Q: What does GGA-PBEsol give for Ni7Pt2FeMn2 (Cmmm, no. 65)?
A: The density of states within about 0.4 eV of the Fermi level is 0.898 states/eV per atom, the spin polarisation near the Fermi level is -2.78 % and the largest spin moment on one atom is 3.299 μB.

Task: estimate the HSE result for the neutral point defect V_Sr in Rh4MgSr (F-43m, no. 216) (cell size N_atoms = 24).
Answer: density of states within about 0.4 eV of the Fermi level 0.478 states/eV per atom

Q: What does r2SCAN+D3(BJ)-ATM give for the neutral point defect V_In in InSc2S4 (I41/amd, no. 141) (cell size N_atoms = 28)?
A: The density of states within about 0.4 eV of the Fermi level is 0.182 states/eV per atom.

Q: What does LAK give for the point defect Bi_Se (4-fold site) in CuBSe2 (C2/m, no. 12) (1/16 substitution)?
A: The density of states within about 0.4 eV of the Fermi level is 0.269 states/eV per atom.

Q: What does r²SCAN give for Cd2Sc3Ag (P4/mmm)?
A: The density of states within about 0.4 eV of the Fermi level is 0.867 states/eV per atom, the shear modulus (Hill average) is 38.10 GPa, the Young's modulus (Hill average) is 98.26 GPa, the elastic constant C11 is 108.6 GPa, the elastic constant C12 is 59.21 GPa and the elastic constant C13 is 66.62 GPa.

Task: estimate the MN15-L result for the point defect Sn_Si (site 2 of 2) in TiWSi2C4 (P3m1, no. 156) (25% Sn substitution).
Answer: density of states within about 0.4 eV of the Fermi level 0.264 states/eV per atom

Q: What does r2SCAN+D3(BJ)-ATM give for the point defect Nb_Hf (site 2 of 3) in Hf3S4Te2 (P3m1, no. 156) (1/12 substitution)?
A: The density of states within about 0.4 eV of the Fermi level is 0.268 states/eV per atom.

Q: What does OFR2 give for a neutral Hf vacancy (20-fold site) in Hf3Pd2Al7 (C2/m) (36-atom cell)?
A: The density of states within about 0.4 eV of the Fermi level is 0.382 states/eV per atom.

Q: What does LDA give for AlPd2ScSr (I-4m2, no. 119)?
A: The density of states within about 0.4 eV of the Fermi level is 0.730 states/eV per atom.

Task: estimate the r2SCAN+SOC result for the point defect Hf_Ca (3-fold site) in Au2Ca5 (P-1, no. 2) (1/20 substitution).
Answer: density of states within about 0.4 eV of the Fermi level 0.800 states/eV per atom

Task: estimate the HSE result for the point defect Cd_Au in InAuPd2 (P4/mmm, no. 123) (1/8 substitution).
Answer: density of states within about 0.4 eV of the Fermi level 0.193 states/eV per atom

Task: estimate the HSE03 result for ScHfAg (Pnma).
Answer: density of states within about 0.4 eV of the Fermi level 0.928 states/eV per atom

Task: estimate the r²SCAN result for Ga12Al6O2N13As3 (Cm) (close pair).
Answer: density of states within about 0.4 eV of the Fermi level 0.076 states/eV per atom

Q: What does PBEsol+U give for the point defect Ce_Ba in cubic perovskite MoBaO3 (Pm-3m, no. 221) (25% Ce substitution) (remark: doubtful: the run may have ended in a false, metastable or unconverged electronic or spin state)?
A: The density of states within about 0.4 eV of the Fermi level is 0.665 states/eV per atom and the spin polarisation near the Fermi level is 33.66 %.

Q: What does HSE06+D3(BJ) give for N substituting for S (next to 3 Ta) in Ta2Sn3S2Se8 (P3m1) (1 in 6)?
A: The density of states within about 0.4 eV of the Fermi level is 0.241 states/eV per atom.

Task: estimate the r2SCAN+SOC result for the point defect Ti_Ta (next to 7 Al, 5 Cu, 1 Ta and 3 W) in Al4Cu4WTa3 (Cm, no. 8) (1/9 substitution).
Answer: density of states within about 0.4 eV of the Fermi level 0.439 states/eV per atom

Q: What does r2SCAN+D3(BJ)-ATM give for Sc2SbTe (R-3m)?
A: The density of states within about 0.4 eV of the Fermi level is 0.521 states/eV per atom.

Q: What does r²SCAN give for Mg11AuZn2Ga2 (P1) (close pair)?
A: The density of states within about 0.4 eV of the Fermi level is 0.345 states/eV per atom.

Q: What does GGA-PBEsol give for Fe6Co3Pt2Ni (P4mm)?
A: The density of states within about 0.4 eV of the Fermi level is 0.916 states/eV per atom, the spin polarisation near the Fermi level is -51.85 %, the shear modulus (Hill average) is 92.67 GPa, the Young's modulus (Hill average) is 243.7 GPa, the elastic constant C11 is 344.7 GPa and the elastic constant C12 is 113.5 GPa.

Task: estimate the HSE result for Co3Fe3Mn2Hf4 (P-1, no. 2).
Answer: density of states within about 0.4 eV of the Fermi level 0.330 states/eV per atom, spin polarisation near the Fermi level 14.32 % and largest spin moment on one atom 3.213 μB

Q: What does HSE give for PdLa2Si3 (Fmmm, no. 69)?
A: The density of states within about 0.4 eV of the Fermi level is 0.387 states/eV per atom.

Q: What does OFR2 give for the point defect Ta_Zr in TiWZr2Te8 (P-1, no. 2) (1/6 substitution)?
A: The density of states within about 0.4 eV of the Fermi level is 0.508 states/eV per atom.

Task: estimate the HSEsol result for the neutral point defect H_i in Sn4Cu5Au (P1, no. 1) (cell size N_atoms = 30).
Answer: density of states within about 0.4 eV of the Fermi level 0.251 states/eV per atom

Task: estimate the HSE result for the point defect Si_In in Al2InIr3 (P4/mmm, no. 123) (1/4 substitution) (remark: doubtful).
Answer: density of states within about 0.4 eV of the Fermi level 0.177 states/eV per atom

Q: What does GGA-PBEsol give for a neutral C vacancy (site 7 of 8) in HfTa3V4C8 (Pm) (32-atom cell)?
A: The density of states within about 0.4 eV of the Fermi level is 0.441 states/eV per atom.

Task: estimate the GGA-PBEsol result for the neutral point defect H_i in GaCrMg14 (P-6m2, no. 187) (cell size N_atoms = 32).
Answer: density of states within about 0.4 eV of the Fermi level 0.398 states/eV per atom, spin polarisation near the Fermi level -10.20 %, net spin moment of the cell 7.478 μB and largest spin moment on one atom 3.887 μB

Task: estimate the HSE result for C15 V2Ta.
Answer: density of states within about 0.4 eV of the Fermi level 1.120 states/eV per atom

Task: estimate the TM result for the neutral point defect V_Mg (site 3 of 4) in CuMg7O8 (P4/mmm, no. 123) (cell size N_atoms = 32) (remark: doubtful: a missing or small moment may come from starting with too little spin, or none).
Answer: density of states within about 0.4 eV of the Fermi level 0.205 states/eV per atom

Q: What does r²SCAN give for a neutral Se-on-Te antisite in CuTe2Se2 (P-1) (30-atom cell)?
A: The density of states within about 0.4 eV of the Fermi level is 0.440 states/eV per atom.

Task: estimate the LDA result for InV5BC (Imm2, no. 44).
Answer: density of states within about 0.4 eV of the Fermi level 0.657 states/eV per atom

Task: estimate the HISS result for Pb2Sn3HgTe6 (P-1).
Answer: density of states within about 0.4 eV of the Fermi level 0.226 states/eV per atom

Q: What does HISS give for the neutral point defect B_i in Nb5SrO8 (P4/m, no. 83) (cell size N_atoms = 28)?
A: The density of states within about 0.4 eV of the Fermi level is 0.098 states/eV per atom.